Computed values

Within HSE06, TaPd6In (P4/mmm) (remark: doubtful: it includes the strain energy of another functional's geometry) is found to have a formation energy of -0.7 eV per atom.
Within HSE06, KBaAgVSe4 (I-4) is found to have a formation energy of -1.2 eV per atom.
MgCdZn2O4 (R3m) was studied in r2SCAN, where its formation energy equals -1.8 eV per atom.
Within r2SCAN, SrMgAg5 (I-4m2) is found to have a formation energy of -0.2 eV per atom.